DFT results

When surface decomposition of SiFI* to SiI* + F* on the Si termination of Mo5Si3(110) is calculated with harmonic transition-state theory on rev-vdW-DF2 (remark: this method missed its lab check on barriers), the log10(k1/s⁻¹), forward step, T = 200 °C is 3.7, the log10(k1/s⁻¹), forward step, T = 300 °C is 5.2, the log10(k1/s⁻¹), forward step, T = 400 °C is 6.3 and the log10 of the reverse rate constant in s⁻¹ at 300 °C, per site at unit coverages is 8.0. We ran DD-PBE0 on HSE06 geometries on the B_C–As_Si pair in 4H-SiC (4H polytype, charge +1, spin 1/2, on the quasi-cubic site of C and the quasi-cubic site of Si, about C1 symmetry, nucleus: Si with 4 C at 1.88 to 1.91 Å, 4.77 Å from the atom with the most spin) (remark: probably depends on the cell's size) and found that its ∫(ρ↑ − ρ↓) dV over the atom's Voronoi cell is 0.012 electrons. When the band of the antisymmetric Si-O stretch of O bonded to two Si (one mode per cell) at the reacting site after the step O-H* + SiMe3(NEt2) → O-SiMe2(NEt2)* + CH4 on a-SiO2 (4.1 OH/nm²) (1.5 nm² supercell) is calculated with DFT (PBEsol) (remark: not checked against measurements; one small patch, and a learned potential made the glass; the product may have lower forms; rough, from few k-points), the absolute IR intensity A per cell (E ∥ surface, both directions summed) is 280 km/mol. When the Cd_Ga–Cd_Ga pair in 3C-GaP (charge -1, spin 1/2, about C2v symmetry, nucleus: Cd with 4 P at 2.48 to 2.52 Å, part of the defect, 2.52 Å from the atom with the most spin, mean of 2 alike) is calculated with PBEsol on HSE06 geometries (remark: the isotropic part lacks core polarization), the ¹¹¹Cd isotropic hyperfine coupling constant is 46.1 MHz and the b(¹¹¹Cd) [A∥ = a + 2b] is -20.1 MHz. We ran RPBE//r2SCAN+rVV10 on the reaction Cd* + NH3(g) → Cd(NH3)* at a top Cd atom (originally bonded to 7 F) on CdF2 (111) (surface unit cell of 1.50 nm²) (remark: not checked against measurements) and found that its energy change on ligand uptake is -0.60 eV. We ran DFT (r2SCAN) on an H atom (neighbours Zn at 1.62 Å (which has 3 O), In at 2.12 Å (5 O), Zn at 2.21 Å (4 O); nearest O at 2.63 and 2.70 Å) at an O vacancy holding two H (charge 0; as two H on metals; the missing O was bonded to 2 In and 2 Zn; nearest metals Zn at 2.0 Å, In at 2.1 Å, Zn at 2.5 Å, In at 2.7 Å and In at 3.4 Å) in amorphous In-Zn-O with In:Zn = 1:1 (remark: such values missed their lab check, which had only other elements; a learned potential made the glass; the structure isn't a minimum in HSE06) and found that its quadrupolar coupling C_Q(²H) is 0.055 MHz and its ηQ is 0.12. We ran PBEsol ΔSCF on r2SCAN+rVV10 geometries on a surface O atom (bonded to H and Hf, and to Hf of the adsorbate; donating an H bond to O; 2.7 Å below the adsorbate-free surface's top heavy atom) beside the adsorbed product of the step O-H* + O-HfCl3* → (O)2HfCl2* + HCl (earlier: HfCl4 binds at O-H and loses Cl as HCl) on OH-terminated amorphous HfO2 (6.7 OH nm⁻²) (adsorbed at a surface density of 0.84 × 10¹⁴ per cm²) (remark: its lab check passed, but had no case like this; one small patch, and a learned potential made the glass; the product may have lower forms) and found that its O 1s core-level binding energy (CLBE, from the surface's pre-adsorption vacuum level, aligned to one measured peak) is 535.57 eV and its O 1s binding energy shift relative to the substrate peak is 1.06 eV. When the H_i–B_Al pair in w-AlN (spin magnetic moments of 0 and 1 μB in charge states +1 and 0, respectively) is calculated with DD-r2SCAN (remark: one charge is never the lowest (negative U); such values missed their lab check), the relaxation energy in charge state +1, from the equilibrium geometry of charge state 0 is 1.37 eV, the SHR in charge state +1, from the geometry of charge state 0 is 16, the effective harmonic phonon energy of the q = +1 potential energy curve in the +1/0 configuration coordinate diagram is 83 meV, the relaxation energy in charge state 0, from the equilibrium geometry of charge state +1 is 0.91 eV, the SHR in charge state 0, from the geometry of charge state +1 is 11 and the effective harmonic phonon energy of the q = 0 potential energy curve in the +1/0 configuration coordinate diagram is 73 meV. When solid Fe(C14H8F6) (C14H8F6 has SMILES FC1(F)C(F)(F)C(F)([c-]2cccc2)C1(F)[c-]1cccc1) (molecular crystal, sp. gr. P21/c, Z(primitive) = 4) is calculated with rev-vdW-DF2 (remark: this method missed its lab check on differences between like compounds; melting and decomposition are ignored; this method overstates metal-organics' vapor pressures, on average over tenfold; this functional's sublimation energies depend on the pseudopotentials), the log10 of the vapor pressure in Pa at 25 °C is -1.4, the log10 of the vapor pressure in Pa at 50 °C is -0.1, the log10 of the vapor pressure in Pa at 100 °C is 2.0, the log10 of the vapor pressure in Pa at 150 °C is 3.6 and the temperature giving 1 Torr saturation vapor pressure over the solid is 376 K. When the reaction AlH3F* → AlH2F* + H* on Al-terminated D023-ZrAl3(110) is calculated with RPBE//rev-vdW-DF2 (remark: this method puts whole depositions too far uphill), the reaction energy with each species adsorbed separately is -0.35 eV. When an In atom (bonded to 6 O; 3.46 Å from the defect) at an O vacancy holding two H (charge +2; as one H on metal and a hydroxyl; the missing O was bonded to 2 In and 1 Ga; nearest metals In at 2.0 Å, In at 2.1 Å, Ga at 2.8 Å, Ga at 3.0 Å and Ga at 3.4 Å) in amorphous In-Ga-Zn oxide (In:Ga:Zn = 3:2:1) is calculated with LAK on r2SCAN geometries (remark: such values missed their lab check, which had only other elements; a learned potential made the glass), the quadrupole coupling constant C_Q of ¹¹⁵In is -224 MHz. When an In atom (bonded to 5 O; 3.43 Å from the defect) at an O vacancy holding two H (charge 0; as two H on metals; the missing O was bonded to 2 In and 2 Zn; nearest metals In at 2.1 Å, Zn at 2.3 Å, In at 2.4 Å, Zn at 2.6 Å and Zn at 3.7 Å) in amorphous mixed oxide of indium, gallium and zinc in the atomic proportions 5:1:3 is calculated with DFT (r2SCAN) (remark: not checked against measurements; a learned potential made the glass; with the core hole its sign may differ), the initial-state In 1s core-level binding energy shift relative to the In average in the defect-free film is 0.11 eV and the In 1s binding energy shift in the initial-state approximation, relative to the same atom without the defect is -0.05 eV. When V_O with 2 added F near the a-La2O3/a-HfO2 interface (0.5 Å deep in a-HfO2, measured from interface 1) is calculated with HISS (remark: one site in one model; a metastable level in HSE06; includes a wider rearrangement of the stack; involves a charge at which the stack's own anions bond to each other; its depth differs with its charge; the same calculation in HSE06 missed its lab check), the (+2/+1) charge transition level above the VBM of amorphous La2O3 is 2.67 eV. When Zr diffusion within the Σ5 symmetric tilt grain boundary with (210) boundary plane and [001] tilt axis in fcc Al is calculated with DFT (PBEsol) (remark: the same calculation in r2SCAN missed its lab check; may depend on the cell's width), the Em of the Zr interstitial/interstitialcy along [1-20] is 1.39 eV. We ran DFT (r2SCAN) on B_i in zincblende GaSb (space group F-43m) (most stable configuration on the diffusion path) (remark: a rival form or path lies close; not checked against measurements) and found that its lowest principal value of the force dipole tensor at defect charge q = +1, Fermi level at the top of the valence band (positive when it dilates the crystal) is -0.8 eV, its elastic dipole P_mid (intermediate eigenvalue, positive for outward expansion of the crystal), charge +1, EF = VBM is -0.8 eV and its P1 in the +1 charge state for EF = Ev (elastic dipole principal values ordered P1 ≥ P2 ≥ P3, positive for dilatation of the crystal) is 15.7 eV. When Ta_Al in α-Al2O3 (charge state -3, total spin 1/2, approximate point group C1) is calculated with DD-PBE0 on HSE06 geometries (remark: this charge is never the stable one), the total spin population on the Al atoms is 0.11 electrons, the total spin population on the O atoms is 0.23 electrons and the total spin population on the Ta atoms is 0.66 electrons.